{"formula": "free-standing rhombohedral (R3) HfO2(111) slab with 5 cation layers", "case": "hkl with respect to a = 5.1 Å, b = 5.1 Å, c = 5.1 Å, both surfaces with 1 adsorbed HF per 44 Å² supercell, surfaces named by the as-cut polarization direction", "xc": "r2SCAN+rVV10", "remark": "not checked against measurements", "E_rel of the parent crystal (reference: bulk monoclinic P21/c) [meV per cation]": 189.1}
{"formula": "amorphous InGaZnO4 with 6.9 OH per nm²", "case": "band of the Ga-O stretch of OH bonded to Ga (one mode per cell) at the reacting site before the step O-Si(SiCl3)Cl2* + H2O → O-Si(SiCl3)Cl(OH)* + HCl (earlier: Si2Cl6 binds at O-H and loses Cl as HCl; SiCl3 = trichlorosilyl), 1.2 nm² cell", "xc": "rev-vdW-DF2", "remark": "one small patch, and a learned potential made the glass", "average length of the stretching bonds [Å]": 1.838}